DFT results

crystal & space group & case & theory & remark & ¹¹⁵In HFC tensor principal value closest to zero [MHz] & intermediate-magnitude principal value of the ¹¹⁵In hyperfine tensor [MHz] & ¹¹⁵In HFC tensor principal value of greatest magnitude [MHz] \\
\hline
bixbyite In2O3 & Ia-3 & F_i–N_O center, charge -1, spin 1/2, about C1 symmetry, nucleus: In with 5 O at 2.14 to 2.29 Å and 1 N at 2.18 Å, 2.18 Å from the atom with the most spin & HSE06 hybrid DFT & a lower, rearranged state exists; the isotropic part lacks core polarization & -160 & -162 & -171 \\